First-principles data

| formula | space group | functional | remark | energy of mixing ΔE_mix (reference states: VO2 and SnO2, both in space group P42/mnm) [meV atom⁻¹] |
|---|---|---|---|---|
| VSnO4 | I4_1md | PW91 | doubtful: it includes the strain energy of another functional's geometry | 65.60 |